Calculated properties

[transition-state theory on r2SCAN+rVV10] amorphous SiO2 film surface with an areal OH density of 4.1/nm², (2,4-dimethylpentadienyl)(ethylcyclopentadienyl)ruthenium adsorbed on a full inhibitor layer of butylphosphonic acid (bound by BuPO3H2 + OH* → PC4H10O3* + H2O; 3.4 per nm²), 1.45 nm² cell (remark: not checked against measurements; one patch of a glass that a learned potential made; the slab has a lower form; with estimated vibrations): activation energy of non-dissociative desorption at 250 °C (Arrhenius) = 0.66 eV, log10(ν_des / s⁻¹) for desorption of the intact molecule at 250 °C = 18.9, log10 of the molecular desorption rate constant in s⁻¹ at 150 °C = 11.0, log10 of the molecular desorption rate constant in s⁻¹ at 250 °C = 12.5
[transition-state theory on ωB97M-V//r2SCAN+rVV10] NH2/NH-terminated amorphous Si3N4 (4.3 NH2/nm², 4.3 NH/nm²), bis(tert-butylimido)bis(dimethylamido)molybdenum adsorbed on a full inhibitor layer of acetic acid (bound by AcOH + NH2* → C2H3O2* + NH3; 4.3 per nm²), 1.16 nm² cell (remark: not checked against measurements; crowded by its periodic images; one patch of a glass that a learned potential made; the slab has a lower form; with estimated vibrations): activation energy of non-dissociative desorption at 250 °C (Arrhenius) = 0.96 eV, log10 of the molecular desorption rate constant in s⁻¹ at 150 °C = 8.3, log10 of the molecular desorption rate constant in s⁻¹ at 250 °C = 10.5, log10 of the molecular desorption rate constant in s⁻¹ at 350 °C = 11.9